VSn2NbS8 (P2/m)
functional: r2SCAN+D3(BJ)
length of lattice vector a: 6.133 angstrom
unit-cell edge length b: 3.534 angstrom
lattice parameter c: 11.68 angstrom

ordered K0.5Na0.5LiS (P4mm), Sr at the K position, 1-in-4 replacement
functional: r²SCAN
length of lattice vector a: 4.143 angstrom
lattice parameter c: 7.164 angstrom
atomic volume change ΔΩ/Ω0: 3.405 %

HfTaSSe3 (P3m1)
functional: r2SCAN+D3(BJ)
length of lattice vector a: 3.590 angstrom
lattice parameter c: 12.28 angstrom

Pd14AuBi (P4/mmm)
functional: r²SCAN
length of lattice vector a: 5.613 angstrom
lattice parameter c: 7.917 angstrom

Ta2CSb2 (R-3m), W at the Ta position, 1-in-14 replacement
functional: r2SCAN+D3(BJ)
length of lattice vector a: 3.236 angstrom
lattice parameter c: 32.01 angstrom
avg. dopant–NN distance (3 neighbors): 2.161 angstrom
atomic volume change ΔΩ/Ω0: -0.193 %

Rb6HgS4 (P6_3mc)
functional: r²SCAN
length of lattice vector a: 10.39 angstrom
lattice parameter c: 8.017 angstrom

Ba2Mg6In (C2/m)
functional: r²SCAN
length of lattice vector a: 10.78 angstrom
unit-cell edge length b: 6.943 angstrom
lattice parameter c: 7.358 angstrom

MgIn2SnAs4 (I-42m), Bi at the Mg position, 1-in-5 replacement
functional: r²SCAN
length of lattice vector a: 6.158 angstrom
lattice parameter c: 12.14 angstrom
avg. dopant–NN distance (4 neighbors): 2.860 angstrom
atomic volume change ΔΩ/Ω0: 2.572 %

IrNi2Ge (P4/mmm), Cu at the Ir position, 1-in-8 replacement
functional: r²SCAN
length of lattice vector a: 3.623 angstrom
lattice parameter c: 3.700 angstrom
avg. dopant–NN distance (12 neighbors): 2.556 angstrom
atomic volume change ΔΩ/Ω0: -0.739 %

LiBeAs (P63mc)
functional: HSE
length of lattice vector a: 3.845 angstrom
lattice parameter c: 6.205 angstrom
ρ_calc: 3.798 g/cm³
average distance from each atom to its closest neighbor: 2.376 angstrom
minimum interatomic distance: 2.323 angstrom
observed: LiBeAs (ZrSiS type, P4/nmm): density = 3.41 g/cm³ (single crystal)

CaZnSn (Pnma)
functional: r²SCAN
length of lattice vector a: 7.669 angstrom
unit-cell edge length b: 4.647 angstrom
lattice parameter c: 7.991 angstrom
ρ_calc: 5.228 g/cm³
average distance from each atom to its closest neighbor: 2.865 angstrom
minimum interatomic distance: 2.725 angstrom

PdNi5 (P-3m1)
functional: GGA-PBEsol
length of lattice vector a: 2.531 angstrom
lattice parameter c: 12.16 angstrom